DFT results

a-InGaZnO$_{4}$ obtained at a quenching rate of 3 K ps⁻¹, O atom (bonded to 2 In and 1 Ga; 2.77 Å from the defect) at an O vacancy holding one H (charge +1; as H on metal; the missing O was bonded to 2 In and 1 Ga; nearest metals Ga at 1.8 Å, In at 2.0 Å, In at 2.4 Å, Zn at 3.2 Å and Zn at 3.3 Å)
functional: HSE06 on r2SCAN geometries
remark: such values missed their lab check; a learned potential made the glass
quadrupole coupling C_Q of ¹⁷O: 4.62 MHz